DFT results

ScPb2BiO6 [P21/c] by GGA-PBEsol (remark: doubtful) => CBM effective mass 0.54 m₀